DFT results

DFT-r2SCAN predicts that Ni substituting for Cr in PdCr2Te4 in I41/amd (1 in 8) has a substitution energy of 0.50 eV.

DFT-HSE06 predicts that Bi substituting for Pd (9-fold site) in Pd3S in Cmcm (1 in 24) has a substitution energy of 0.90 eV.

rev-vdW-DF2 predicts that Zr substituting for Ta in TiTaSn4 in I4/mcm (1 in 4) (remark: doubtful: it includes the strain energy of another functional's geometry) has a substitution energy of -0.65 eV.

PET-OMat-S (machine-learned potential) gives Na incorporated on the Zr sublattice (Na_Zr) (site 1 of 2) in Hf2Zr2NbN5 in C2 (1-in-6 replacement) a substitution energy of 1.79 eV.